Calculated properties

vdW-DF-C09 gives neutral Si on the C site (next to 1 Nb and 3 Si) in NbSiC2 (P6_3mc) (32-atom cell, chemical potentials of the pure elements) (remark: doubtful: it includes the strain energy of another functional's geometry) an E_f of 2.26 eV. PBE+D3 predicts that the neutral Si self-interstitial in ordered ZnGe0.5Si0.5N2 (Pc) (32-atom cell, chemical potentials of the pure elements) (remark: doubtful: it includes the strain energy of another functional's geometry) has an E_f of 5.93 eV. LDA predicts that a neutral O vacancy (site 2 of 6) in cadmium gallium oxide (Cd3Ga2O6) (Cm) (33-atom cell, chemical potentials of the pure elements) has an E_f of 1.84 eV. PET-MAD-S 1.6 (machine-learned potential) predicts that a neutral Zn vacancy in ordered Cd0.5Hg0.25Zn0.25Se (P3m1) (32-atom cell, chemical potentials of the pure elements) has an E_f of 3.20 eV. PET-MAD-S 1.6 (machine-learned potential) predicts that neutral Te on the Pt site in platinum palladium telluride (PtPdTe4) (P2_1/c) (24-atom cell, chemical potentials of the pure elements) (remark: doubtful: it includes the strain energy of another functional's geometry) has an E_f of 2.46 eV. PET-OMat-S (machine-learned potential) predicts that neutral H at an interstitial site in Be-Ni compound Be3Ni (I4/mmm) (36-site supercell, μ_Be at the Be-rich limit) has an E_f of 0.59 eV. vdW-DF gives a neutral Sb vacancy (site 1 of 2) in Ga3SbAs2 (P3m1) (48-atom cell, from the pure elements) (remark: doubtful: it includes the strain energy of another functional's geometry) an E_f of 0.62 eV. BLYP gives neutral Cu at an interstitial site in Ca3PI3 (I4_132) (28-atom cell, chemical potentials of the pure elements) (remark: doubtful: it includes the strain energy of another functional's geometry) an E_f of 2.52 eV. PBEsol gives neutral Se on the Te site (site 1 of 2) in ordered GeS0.25Se0.25Te0.5 (Pm) (32-atom supercell, -1.5% in-plane biaxial strain, (010)-oriented in the ordered crystal's frame, pure-element reservoirs) an E_f of -0.44 eV. r2SCAN predicts that a neutral La vacancy in La-Cu-Ga compound LaCuGa3 (I4mm) (25-atom cell, chemical potentials of the pure elements) has an E_f of 4.34 eV. r2SCAN+rVV10 gives a neutral Sb vacancy (site 1 of 2) in ordered Sb2Se1.5Te1.5 (P-1) (30-atom cell, chemical potentials of the pure elements) (remark: doubtful: it includes the strain energy of another functional's geometry) an E_f of 1.19 eV. PBE gives a neutral Mg vacancy in CaMgHf2P4 (P4/mmm) (32-atom cell, from the pure elements) an E_f of 3.37 eV. PET-MAD-S 1.6+D3(BJ) (machine-learned potential) predicts that a neutral Mo vacancy (next to 3 S and 3 Se) in ordered W0.25Mo0.75SSe (P3m1) (36-atom cell, chemical potentials of the pure elements) has an E_f of 5.55 eV. SevenNet-l3i5 (machine-learned potential) gives a neutral Sb vacancy in PbSbO2Br (I4mm) (25-atom cell, chemical potentials of the pure elements) an E_f of 3.62 eV. optB86b-vdW predicts that a neutral As vacancy (next to 2 Al and 2 Ga) in InGaAlAs3 (Imm2) (30-atom cell, from the pure elements) (remark: doubtful: it includes the strain energy of another functional's geometry) has an E_f of 3.43 eV. PBEsol predicts that a neutral S vacancy (site 1 of 2) in Sn3Pb3S3Te2Se (Cm) (36-atom cell, chemical potentials of the pure elements) has an E_f of 2.00 eV. PBEsol gives a neutral N vacancy in α-LiH2N (I-4) (32-atom cell, chemical potentials of the pure elements) an E_f of 3.15 eV. PW91 gives a neutral Ni vacancy (site 1 of 2) in cobalt nickel silicide (CoNi3Si8) (C2/m) (36-atom cell, chemical potentials of the pure elements) (remark: doubtful: it includes the strain energy of another functional's geometry) an E_f of 2.37 eV. PBE gives a neutral Pd vacancy in L10 PdPt (-0.75% biaxial (001) strain, 32-atom supercell, Pt-rich conditions) an E_f of 0.92 eV. r2SCAN predicts that a neutral Ge vacancy in HfGe2SiO8 (Cmmm) (24-atom cell, chemical potentials of the pure elements) (remark: doubtful: it includes the strain energy of another functional's geometry) has an E_f of 10.63 eV. PBE+D3(BJ) gives a neutral C vacancy (site 3 of 3) in GeSi5C5Sn (Cm) (36-atom cell, chemical potentials of the pure elements) (remark: doubtful: it includes the strain energy of another functional's geometry) an E_f of 0.29 eV. PBEsol predicts that a neutral Zr vacancy in ordered SrHf0.5Zr0.5O3 (Pmna) (40-atom cell, chemical potentials of the pure elements) has an E_f of 17.14 eV. r2SCAN+D4 gives a neutral In vacancy (next to 1 As and 3 Sb) in In3Ga2As3Sb2 (Cm) (30-atom cell, from the pure elements) (remark: doubtful: it includes the strain energy of another functional's geometry) an E_f of 2.09 eV. PBE gives a neutral Si vacancy (site 3 of 6) in ordered Ge0.4Si0.6 (Imm2) (30-site supercell, μ_Ge at the Ge-rich limit) an E_f of 3.09 eV.